## rutile TiO2 in P4_2/mnm
DFT-HSE06 results
theoretical E_g (direct): 3.266 eV
measured: smallest direct gap = 3.2 eV (rutile)

## Cu3TeS3Cl in R3m, +3% biaxial strain in the (0001) plane, other dimensions held
B3PW91 results
theoretical bandgap: 1.43 eV

## Li2MgPb in Fm-3m
DFT-PBEsol results
stiffness matrix element C44: 41.20 GPa
isotropic Poisson ratio (VRH): 0.243

## ordered WS0.75SeTe0.25 in P3m1, at 2 GPa
r2SCAN+D3(BJ) results
unit cell dimension a: 3.255 Å
cell length c: 25.29 Å
D_calc: 9.125 g/cm³
avg. NN distance r_NN: 2.490 Å
shortest center-to-vertex distance in the Se coordination polyhedron: 2.511 Å
longest Se bond length in the first coordination shell: 2.525 Å

## Ba2RuTaO6 in P4/mmm
DFT-PBE results
volume per atom: 13.6 Å³ per atom

## CoCu7In4 in P-3m1
AM05 results
volume per atom: 14.3 Å³ per atom

## Ni3B in Pnma, at 6 GPa
optB88-vdW results
mean density of states in a window of roughly ±0.4 eV centred on E_F: 0.884 states/eV per atom

## NbC in F-43m, +0.75% uniaxial strain along [111]
DFT-PBEsol results
mean density of states in a window of roughly ±0.2 eV centred on E_F: 0.490 states/eV per atom
Fermi-surface average of v_F: 5.435 10⁵ m/s
E(ε) − E(0): 0.452 meV/atom
longitudinal stress in uniaxial tension (+) or compression (−): 1.512 GPa

## GaS, nanosheet
DFT-HSE06 results
VBM depth below vacuum: 6.82 eV

## Cd3Co3B4O12 in R3
DFT-r2SCAN results
largest single-site spin moment (m_max): 2.670 Bohr magnetons

## RhIrO4 in Cmmm, at 12 GPa
DFT-PBEsol results
mean density of states in a window of roughly ±0.2 eV centred on E_F: 0.476 states/eV per atom

## ordered Mg0.5Zn0.5GeO3 in R3
MACE-MPA-0+D3(BJ) (machine-learned potential) results
enthalpy of formation: -2.09 eV/atom